First-principles data

## ZnAg2SiTe4 (I-42m)
PBEsol results
remark: without LO-TO splitting
highest phonon wavenumber at q = 0 (without LO–TO splitting): 339 cm^-1

## Al₂AsSb (P-4m2)
SCAN results
remark: without LO-TO splitting
highest phonon wavenumber at q = 0 (without LO–TO splitting): 369 cm^-1